First-principles data

Formula; Case; Functional; Remark; ¹⁷O C_Q [MHz]
a-InGaZnO (In:Ga:Zn = 3:1:1); "O atom (bonded to 1 In and 3 Ga; 3.47 Å from the defect) at interstitial H (charge +1; as a hydroxyl; nearest metals Ga at 2.4 Å, In at 2.6 Å, In at 2.7 Å, Zn at 2.8 Å and In at 3.0 Å)"; HSE06 on r2SCAN geometries; "such values missed their lab check; a learned potential made the glass"; -2.93